samarium nickelate (No. 221) (input structure in space group P4/mmm) was studied in PBEsol, where its N(E) within ~0.2 eV of EF equals 1.386 states/eV per atom, its spin polarization P close to the Fermi level equals 87.04 % and its maximum local spin moment equals 5.100 μ_B. corundum-type V2O3 (R-3c) (-1% biaxial strain in the (11-20) plane) was studied in r2SCAN, where its length of lattice vector a equals 4.963 Å, its c equals 13.90 Å, its mass per unit volume equals 4.976 g cm⁻³, its mean nearest-neighbour distance equals 1.955 Å, its d_min(V–first shell) equals 1.950 Å and its maximum distance from V to its first-shell neighbors equals 2.076 Å. Experiment gives unstrained V2O3 (corundum, R-3c) a density of 4.87 g/cm³ (given as specific gravity). Experiment gives unstrained V2O3 (karelianite, R-3c) a = 4.954, c = 14.008 Å. Within LDA, Ru5ZrSi4 (No. 123) is found to have a N(E) within ~0.2 eV of EF of 0.397 states/eV per atom. Within PET-OMAD-S (machine-learned potential), Au2PtIn3 (No. 123) is found to have a V/N of 19.0 Å^3/atom. Within LDA, Ag3AuS2 (R32) is found to have a heat of formation of -0.04 eV per atom. Within GFN1-xTB (tight binding), SiSn (P63mc) (+2% biaxial strain in the (0001) plane) (remark: without LO-TO splitting) is found to have an ω_max(Γ) of 344 1/cm. HgPb4SeTe4 (No. 139) was studied in SevenNet-l3i5 (machine-learned potential) (remark: without LO-TO splitting), where its ω_max(Γ) equals 158 1/cm. Within LDA, beta-beryllium oxide ((100) in-plane biaxial strain of +2%) is found to have an electron effective mass m* of 0.59 m_0. Within PBEsol, IrTl2Br5 (No. 123) is found to have a heat of formation of -0.59 eV per atom. Within r2SCAN, Ba2YZrO6 (C2/m) (at 10 GPa) (remark: doubtful: the average over energy may be far from the value at the Fermi level itself, and can even change the other way) is found to have a N(E) within ~0.2 eV of EF of 1.045 states/eV per atom. Within HSE06, ordered Mg0.25Zn0.75Se (No. 115) is found to have an electron effective mass m* of 0.15 m_0. Within HSE06, Al5InSbAs5 (No. 156) (pressure: 4 GPa) is found to have a V/N of 23.5 Å^3/atom.